compound, case, theory, remark, result
amorphous HfO2 with 6.7 OH per 100 Å² of surface, "reaction O-[C6H15Si]* + Hf(NMe2)4 → O-Hf(NMe2)3* + [C6H15Si]NMe2 (Hf(NMe2)4 = tetrakis(dimethylamido)hafnium) at a full inhibitor layer of butyl(dimethylamino)dimethylsilane (bound by SiMe2(nBu)(NMe2) + H* → SiC6H15* + C2H7N; 2.5 per nm²), less one molecule per cell,, 1.19 nm² surface unit cell", HSE06-D3(BJ)//r²SCAN+rVV10, not checked against measurements; one patch of a glass that a learned potential made; other bonds change too, "final-state energy with products adsorbed, relative to reactants at infinite separation 0.10 eV; overall reaction energy, separated reactants to separated products -1.02 eV"
amorphous SiO2 with 4.1 OH per nm², "(cyclopentadienyl)tris(dimethylamido)hafnium adsorbed on a full inhibitor layer of octylphosphonic acid (bound by OctPO3H2 + OH* → PC8H18O3* + H2O; 4.1 per nm²), 1.45 nm² cell", transition-state theory on rev-vdW-DF2//r²SCAN+rVV10, not checked against measurements; one patch of a glass that a learned potential made; the slab has a lower form; with estimated vibrations, "log10[k_des,mol (s⁻¹)] at 150 °C 12.9"